First-principles data

## Th3SnC (Cmcm)
r²SCAN results
minimum over directions of the r2SCAN phonon-limited resistivity ρ at 300 K: 36.60 μΩ·cm

## Th2Ta3Si4 (P21/c)
r²SCAN results
minimum over directions of the r2SCAN phonon-limited resistivity ρ at 300 K: 38.86 μΩ·cm

## Ir2AuBe3 (P4/mmm)
r²SCAN results
minimum over directions of the r2SCAN phonon-limited resistivity ρ at 300 K: 4.16 μΩ·cm
ratio of the largest to the smallest principal resistivity calculated with r2SCAN: 1.72
r2SCAN electron-phonon resistivity at 77 K in the Ziman approximation: 0.71 μΩ·cm
r2SCAN relative temperature coefficient of the electron-phonon resistivity, d(ln ρ)/dT, at 300 K: 0.400 % per K
r2SCAN Drude scattering time τ at 300 K: 23.0 fs
intraband plasma energy at the r2SCAN level: 6.63 eV

## V4C3 (Cmmm, No. 65)
r²SCAN results
minimum over directions of the r2SCAN phonon-limited resistivity ρ at 300 K: 20.30 μΩ·cm

## V8InC4 (C2/m)
r²SCAN results
minimum over directions of the r2SCAN phonon-limited resistivity ρ at 300 K: 62.71 μΩ·cm

## La5AsS4 (I4/mmm, No. 139)
r²SCAN results
minimum over directions of the r2SCAN phonon-limited resistivity ρ at 300 K: 20.78 μΩ·cm
ratio of the largest to the smallest principal resistivity calculated with r2SCAN: 1.15
r2SCAN electron-phonon resistivity at 77 K in the Ziman approximation: 3.80 μΩ·cm
r2SCAN relative temperature coefficient of the electron-phonon resistivity, d(ln ρ)/dT, at 300 K: 0.356 % per K
r2SCAN Drude scattering time τ at 300 K: 10.1 fs
intraband plasma energy at the r2SCAN level: 4.71 eV

## MgHfB4 (P6/mmm, No. 191)
r²SCAN results
minimum over directions of the r2SCAN phonon-limited resistivity ρ at 300 K: 6.46 μΩ·cm

## Hf4GaGe (I422, No. 97)
r²SCAN results
minimum over directions of the r2SCAN phonon-limited resistivity ρ at 300 K: 19.75 μΩ·cm

## HoPt2Si (Pnma)
r²SCAN results
minimum over directions of the r2SCAN phonon-limited resistivity ρ at 300 K: 53.03 μΩ·cm

## Ca2In3Sn3 (R-3m, No. 166)
r²SCAN results
minimum over directions of the r2SCAN phonon-limited resistivity ρ at 300 K: 19.25 μΩ·cm
ratio of the largest to the smallest principal resistivity calculated with r2SCAN: 1.10
r2SCAN electron-phonon resistivity at 77 K in the Ziman approximation: 4.38 μΩ·cm
r2SCAN relative temperature coefficient of the electron-phonon resistivity, d(ln ρ)/dT, at 300 K: 0.341 % per K
r2SCAN Drude scattering time τ at 300 K: 5.0 fs
intraband plasma energy at the r2SCAN level: 7.04 eV

## Ni3S2 (nickel subsulfide) (R32, No. 155)
r²SCAN results
minimum over directions of the r2SCAN phonon-limited resistivity ρ at 300 K: 18.03 μΩ·cm
ratio of the largest to the smallest principal resistivity calculated with r2SCAN: 1.04
r2SCAN electron-phonon resistivity at 77 K in the Ziman approximation: 1.73 μΩ·cm
r2SCAN relative temperature coefficient of the electron-phonon resistivity, d(ln ρ)/dT, at 300 K: 0.403 % per K
r2SCAN Drude scattering time τ at 300 K: 26.6 fs
intraband plasma energy at the r2SCAN level: 3.18 eV

## YPd2O4 (I41/a)
r²SCAN results
minimum over directions of the r2SCAN phonon-limited resistivity ρ at 300 K: 22.20 μΩ·cm

## Ba3BiO (Pm-3m, No. 221)
r²SCAN results
minimum over directions of the r2SCAN phonon-limited resistivity ρ at 300 K: 42.30 μΩ·cm
ratio of the largest to the smallest principal resistivity calculated with r2SCAN: 1.00
r2SCAN electron-phonon resistivity at 77 K in the Ziman approximation: 8.83 μΩ·cm
r2SCAN relative temperature coefficient of the electron-phonon resistivity, d(ln ρ)/dT, at 300 K: 0.346 % per K
r2SCAN Drude scattering time τ at 300 K: 10.0 fs
intraband plasma energy at the r2SCAN level: 3.41 eV

## La4SnTe3 (I4/mmm, No. 139)
r²SCAN results
minimum over directions of the r2SCAN phonon-limited resistivity ρ at 300 K: 27.67 μΩ·cm

## Y2Pd2Al (C2/c, No. 15)
r²SCAN results
minimum over directions of the r2SCAN phonon-limited resistivity ρ at 300 K: 36.30 μΩ·cm

## Ti8C5 (R-3m, No. 166)
r²SCAN results
minimum over directions of the r2SCAN phonon-limited resistivity ρ at 300 K: 40.79 μΩ·cm

## NaCl-type yttrium monosulfide
r²SCAN results
minimum over directions of the r2SCAN phonon-limited resistivity ρ at 300 K: 24.09 μΩ·cm
ratio of the largest to the smallest principal resistivity calculated with r2SCAN: 1.00
r2SCAN electron-phonon resistivity at 77 K in the Ziman approximation: 4.33 μΩ·cm
r2SCAN relative temperature coefficient of the electron-phonon resistivity, d(ln ρ)/dT, at 300 K: 0.355 % per K
r2SCAN Drude scattering time τ at 300 K: 4.3 fs
intraband plasma energy at the r2SCAN level: 6.89 eV

## HfTi2O (Cmmm, No. 65)
r²SCAN results
minimum over directions of the r2SCAN phonon-limited resistivity ρ at 300 K: 15.05 μΩ·cm

## Ag6ZnSn (Amm2, No. 38)
r²SCAN results
minimum over directions of the r2SCAN phonon-limited resistivity ρ at 300 K: 7.48 μΩ·cm

## YZr2N3 (P-3m1, No. 164)
r²SCAN results
minimum over directions of the r2SCAN phonon-limited resistivity ρ at 300 K: 18.15 μΩ·cm
ratio of the largest to the smallest principal resistivity calculated with r2SCAN: 1.18
phonon-limited electrical resistivity at 77 K from the Ziman formula: 1.54 μΩ·cm
r2SCAN relative temperature coefficient of the electron-phonon resistivity, d(ln ρ)/dT, at 300 K: 0.440 % per K
r2SCAN Drude scattering time τ at 300 K: 6.7 fs
intraband plasma energy at the r2SCAN level: 6.17 eV

## Sc2ZrN3 (C2/m)
r²SCAN results
minimum over directions of the r2SCAN phonon-limited resistivity ρ at 300 K: 10.97 μΩ·cm
ratio of the largest to the smallest principal resistivity calculated with r2SCAN: 1.03
r2SCAN electron-phonon resistivity at 77 K in the Ziman approximation: 0.41 μΩ·cm
temperature coefficient of resistivity (TCR) due to electron-phonon scattering at 300 K: 0.513 % per K
r2SCAN Drude scattering time τ at 300 K: 13.9 fs
intraband plasma energy at the r2SCAN level: 5.63 eV

## CaRe2Si2 (Imma, No. 74)
r²SCAN results
minimum over directions of the r2SCAN phonon-limited resistivity ρ at 300 K: 27.94 μΩ·cm

## MgCu4In (F-43m)
r²SCAN results
minimum over directions of the r2SCAN phonon-limited resistivity ρ at 300 K: 8.88 μΩ·cm
ratio of the largest to the smallest principal resistivity calculated with r2SCAN: 1.00
r2SCAN electron-phonon resistivity at 77 K in the Ziman approximation: 1.56 μΩ·cm
r2SCAN relative temperature coefficient of the electron-phonon resistivity, d(ln ρ)/dT, at 300 K: 0.355 % per K
r2SCAN Drude scattering time τ at 300 K: 11.6 fs
intraband plasma energy at the r2SCAN level: 6.89 eV

## FeAl6 (Cmcm, No. 63)
r²SCAN results
minimum over directions of the r2SCAN phonon-limited resistivity ρ at 300 K: 26.02 μΩ·cm

## AcIr3Ga2 (P6/mmm, No. 191)
r²SCAN results
minimum over directions of the r2SCAN phonon-limited resistivity ρ at 300 K: 8.70 μΩ·cm
ratio of the largest to the smallest principal resistivity calculated with r2SCAN: 7.65
r2SCAN electron-phonon resistivity at 77 K in the Ziman approximation: 4.35 μΩ·cm
r2SCAN relative temperature coefficient of the electron-phonon resistivity, d(ln ρ)/dT, at 300 K: 0.345 % per K
r2SCAN Drude scattering time τ at 300 K: 7.6 fs
intraband plasma energy at the r2SCAN level: 5.58 eV

## Sc4Se3S (Cmmm, No. 65)
r²SCAN results
minimum over directions of the r2SCAN phonon-limited resistivity ρ at 300 K: 44.18 μΩ·cm

## ZnAl4 (R-3m)
r²SCAN results
minimum over directions of the r2SCAN phonon-limited resistivity ρ at 300 K: 3.30 μΩ·cm
ratio of the largest to the smallest principal resistivity calculated with r2SCAN: 1.05
r2SCAN electron-phonon resistivity at 77 K in the Ziman approximation: 0.39 μΩ·cm
r2SCAN relative temperature coefficient of the electron-phonon resistivity, d(ln ρ)/dT, at 300 K: 0.388 % per K
r2SCAN Drude scattering time τ at 300 K: 12.2 fs
intraband plasma energy at the r2SCAN level: 10.94 eV

## LaNi2Zn5 (Immm, No. 71)
r²SCAN results
minimum over directions of the r2SCAN phonon-limited resistivity ρ at 300 K: 15.53 μΩ·cm

## Ca2PdCu (P21/m, No. 11)
r²SCAN results
minimum over directions of the r2SCAN phonon-limited resistivity ρ at 300 K: 5.71 μΩ·cm

## Nd2MgSb4 (P-4m2, No. 115)
r²SCAN results
minimum over directions of the r2SCAN phonon-limited resistivity ρ at 300 K: 27.38 μΩ·cm

## W5Mo7 (P2/m, No. 10)
r²SCAN results
minimum over directions of the r2SCAN phonon-limited resistivity ρ at 300 K: 5.74 μΩ·cm

## Y4PtAg3 (P4/mmm, No. 123)
r²SCAN results
minimum over directions of the r2SCAN phonon-limited resistivity ρ at 300 K: 21.16 μΩ·cm